DFT results

rhombohedral Au₂PdMg₄ in R-3m / r2SCAN meta-GGA / heat of formation: -0.6 eV atom⁻¹
orthorhombic BeN₆O₁₄ in Fdd2 / r²SCAN+rVV10 / heat of formation: -0.5 eV atom⁻¹
tetragonal Al₄Cu₉Ca in I4/mcm / r2SCAN meta-GGA / heat of formation: -0.3 eV atom⁻¹
orthorhombic CuRb₂Br₃Cl in Immm / r²SCAN+rVV10 / heat of formation: -1.4 eV atom⁻¹
orthorhombic AlNi₅La₁₂ in Immm / r2SCAN meta-GGA / heat of formation: -0.2 eV atom⁻¹
monoclinic Fe₃AmB₄O₁₂ in C2 / r²SCAN+U / heat of formation: -2.4 eV atom⁻¹
monoclinic C₂₆H₃₂N₂O₁₃ in C2 / r²SCAN+rVV10 / heat of formation: -0.4 eV atom⁻¹
orthorhombic Zn₅Ho₄Ge₆ in Cmc2₁ / r2SCAN meta-GGA / heat of formation: -0.6 eV atom⁻¹
tetragonal RhMo₄Ta₅ in P4/mmm / r2SCAN meta-GGA / heat of formation: -0.3 eV atom⁻¹
triclinic VO(SeO₃)·H₂O in P-1 / r²SCAN+U+rVV10 / heat of formation: -1.5 eV atom⁻¹
rhombohedral Al₄Co₃ in R-3m / r2SCAN meta-GGA / heat of formation: -0.4 eV atom⁻¹
La2PdAl4Ge2 in I4/mmm / r2SCAN meta-GGA / heat of formation: -0.7 eV atom⁻¹
hexagonal Pd₆YAs₄ in P-6m2 / r2SCAN meta-GGA / heat of formation: -0.6 eV atom⁻¹
LiSGaF (LiSrGaF6) in P-31c / r2SCAN meta-GGA / heat of formation: -3.4 eV atom⁻¹
Rb6Au2OCl2 in C2/m / r²SCAN+rVV10 / heat of formation: -1.2 eV atom⁻¹
Pt6Al2B in Fm-3m / r2SCAN meta-GGA / heat of formation: -0.6 eV atom⁻¹
tetragonal Rh₄FeTi₅ in P4/mmm / r2SCAN meta-GGA / heat of formation: -0.7 eV atom⁻¹
rhombohedral ZnAgPdCa in R3m / r2SCAN meta-GGA / heat of formation: -0.4 eV atom⁻¹
PmCrWO6 in P-31c / r²SCAN+U / heat of formation: -2.8 eV atom⁻¹
La6InSb2Te3 in C2/m / r²SCAN+rVV10 / heat of formation: -1.5 eV atom⁻¹
rhombohedral Y₃Rb₄SbS₈ in R-3m / r²SCAN+rVV10 / heat of formation: -1.8 eV atom⁻¹
monoclinic Ba₂MnH₆P₄O₁₆ in P2₁/c / r²SCAN+U / heat of formation: -2.3 eV atom⁻¹
orthorhombic ordered ZrSe₀.₅S₁.₅ in Pmn2₁ / r²SCAN+rVV10 / heat of formation: -1.7 eV atom⁻¹
Ra2CuSi2O7 in P-421m / r²SCAN+U / heat of formation: -2.8 eV atom⁻¹